The (100) face of AlAu8 (C2/m, monoclinic) (slab thickness = 17.6 Å) was studied in vdW-DF3-opt2, where its density of states within about 0.2 eV of the Fermi energy equals 0.303 states/eV per atom.

Within rev-vdW-DF2, the (110) face of Heusler AlAu2Sc (slab thickness = 11.5 Å) is found to have a density of states within about 0.2 eV of the Fermi energy of 0.519 states/eV per atom.

Hf2NbCN2 (I4mm) was studied in r2SCAN+D3(BJ)-ATM+SOC, where its density of states within about 0.2 eV of the Fermi energy equals 0.292 states/eV per atom.

The (11-20) face of AlZnSrBa (R3m, rhombohedral) (slab thickness = 8.9 Å) was studied in DFT-PBEsol, where its density of states within about 0.2 eV of the Fermi energy equals 1.203 states/eV per atom.

The (10-11) face of Co6Nb5Ta2 (R-3m, rhombohedral) (slab thickness = 12.6 Å) was studied in SG4, where its density of states within about 0.2 eV of the Fermi energy equals 1.288 states/eV per atom.

Within HISS, the (100) face of Co4HfAs2 (P42/mnm, tetragonal) (slab thickness = 10.4 Å) is found to have a density of states within about 0.2 eV of the Fermi energy of 0.100 states/eV per atom, a spin polarisation of the electronic states near the Fermi level of 70.56 % and a maximum local spin moment of 2.269 μ_B.

Within DFT (LDA), the (0001) face of V3N2 (R-3c, rhombohedral) (slab thickness = 4.7 Å) is found to have a density of states within about 0.2 eV of the Fermi energy of 1.386 states/eV per atom.

The (110) face of ordered Mg0.2Zn0.8Rh (P4/mmm, tetragonal) (slab thickness = 4.2 Å) was studied in HISS, where its density of states within about 0.2 eV of the Fermi energy equals 0.460 states/eV per atom.

A sheet of NbMoSe4 (C2/m) (1 layer) was studied in HSE06+D3(BJ), where its density of states within about 0.2 eV of the Fermi energy equals 0.393 states/eV per atom.

The (10-10) surface of Y2SnC (P63/mmc) (6.2 Å film) was studied in WC, where its density of states within about 0.2 eV of the Fermi energy equals 0.823 states/eV per atom.

Within DFT-PBEsol, a (010) surface slab of silver(II,III) oxide (Ag3O4) (≈9 Å thick, O → N substitution at the outermost O sites) is found to have a density of states within about 0.2 eV of the Fermi energy of 0.406 states/eV per atom.

The (110) face of AlRu4Ta2Ti (P4/mmm, tetragonal) (slab thickness = 8.7 Å) was studied in DFT-PBEsol, where its density of states within about 0.2 eV of the Fermi energy equals 0.581 states/eV per atom.

The (110) face of PdLa2Ca (Pnma, orthorhombic) (slab thickness = 9.0 Å) was studied in DFT-PBEsol, where its density of states within about 0.2 eV of the Fermi energy equals 1.253 states/eV per atom.

The (101) face of CuCeOTe (P4/nmm, tetragonal) (slab thickness = 11.1 Å) was studied in optPBE-vdW, where its density of states within about 0.2 eV of the Fermi energy equals 1.343 states/eV per atom, its spin polarisation of the electronic states near the Fermi level equals 98.91 % and its maximum local spin moment equals 0.947 μ_B.

The (100) face of Ni2SrSi2N (I4/mmm, tetragonal) (slab thickness = 7.6 Å) was studied in vdW-DF2, where its density of states within about 0.2 eV of the Fermi energy equals 0.415 states/eV per atom.

Within DFT-HSE06, the (111) face of Ni6Y2B (Fm-3m, cubic) (slab thickness = 4.5 Å) is found to have a density of states within about 0.2 eV of the Fermi energy of 0.346 states/eV per atom.

A (100) film of Mg4Pt2Ga3 (about 14 Å thick (on the ordered crystal's own axes)) was studied in rVV10, where its density of states within about 0.2 eV of the Fermi energy equals 0.318 states/eV per atom.

The (10-10) face of BiAu (P63/mmc, hexagonal) (slab thickness = 7.9 Å) was studied in HSEsol (remark: doubtful), where its density of states within about 0.2 eV of the Fermi energy equals 0.241 states/eV per atom.

The (100) surface of ScRuPtSn (I-4m2) (6.4 Å film) was studied in DFT-HSE06, where its density of states within about 0.2 eV of the Fermi energy equals 0.510 states/eV per atom.

The (100) face of Hf3CSb (Cmcm, orthorhombic) (slab thickness = 3.5 Å) was studied in DFT-PBEsol, where its density of states within about 0.2 eV of the Fermi energy equals 0.819 states/eV per atom.

Within DFT (LDA), Al2Cu4Ni (R3m, rhombohedral) is found to have a density of states within about 0.2 eV of the Fermi energy of 0.393 states/eV per atom.

Within DFT (LDA), the (110) face of AgNiMg2 (Fm-3m, cubic) (slab thickness = 11.1 Å) is found to have a density of states within about 0.2 eV of the Fermi energy of 0.445 states/eV per atom.

Within DFT-r2SCAN, Al3Ga2PdMg3 (P-62m, hexagonal) is found to have a density of states within about 0.2 eV of the Fermi energy of 0.339 states/eV per atom.

Y3N2 (R-3m) was studied in GAM, where its density of states within about 0.2 eV of the Fermi energy equals 0.623 states/eV per atom.